Computed values

amorphous InGaZnO4, Ga atom (bonded to 4 O; 2.46 Å from the defect) at interstitial H (charge +1; as a hydroxyl; nearest metals Zn at 2.3 Å, Ga at 2.5 Å, Zn at 2.6 Å, Ga at 2.7 Å and Zn at 3.4 Å) / DFT (r2SCAN) (remark: such values missed their lab check; a learned potential made the glass) / nuclear quadrupole coupling constant C_Q of ⁷¹Ga: 11.4 MHz / electric-field-gradient (EFG) asymmetry η: 0.51